First-principles data

r²SCAN gives Al₇Cu₂Y₂La [R3̄m] a mean Bader charge (La) of 1.35 e, a mean Bader charge (Y) of 1.41 e, a mean Bader charge (Cu) of -1.49 e and a mean Bader charge (Al) of -0.17 e.

r²SCAN gives ZnZr₅Sb₉ [P4/n] a mean Bader charge (Zr) of 1.45 e, a mean Bader charge (Zn) of -0.20 e and a mean Bader charge (Sb) of -0.78 e.

r2SCAN+U gives manganese tetrafluoride (MnF₄) [I4₁/a] a mean Bader charge (Mn) of 2.26 e and a mean Bader charge (F) of -0.56 e.

r²SCAN predicts that HfTiNb14 [Cmmm] has a mean Bader charge (Hf) of 0.63 e, a mean Bader charge (Ti) of 0.91 e and a mean Bader charge (Nb) of -0.11 e.

r2SCAN+rVV10 predicts that triclinic Bi₂Rh has a mean Bader charge (Rh) of -0.60 e and a mean Bader charge (Bi) of 0.30 e.

r2SCAN+rVV10 predicts that SbH3F8 [P21] has a mean Bader charge (Sb) of 3.39 e, a mean Bader charge (H) of 0.76 e and a mean Bader charge (F) of -0.71 e.

r²SCAN gives Al₂IrNiCo₂Fe₂ [P4̄m2] a mean Bader charge (Fe) of 0.46 e, a mean Bader charge (Co) of -0.61 e, a mean Bader charge (Ni) of -1.19 e, a mean Bader charge (Ir) of -2.44 e and a mean Bader charge (Al) of 1.96 e.

r²SCAN gives Ni3IrGe2 [Pmc21] a mean Bader charge (Ni) of 0.00 e, a mean Bader charge (Ir) of -0.58 e and a mean Bader charge (Ge) of 0.29 e.